## O at the Σ17 (530)[001] symmetric tilt boundary in bcc W, one solute atom per 0.88 nm²
r2SCAN meta-GGA results
remark: this method missed its lab check
segregation energy from interstitial solution in bulk tungsten to the energetically most favourable site (negative if bound): -2.97 eV